compound & space group & functional & electronic DOS in a window of about ±0.2 eV centered on the Fermi energy [states/eV per atom] \\
\hline
monoclinic BiHgSb & C2/m, no. 12 & WC & 0.350 \\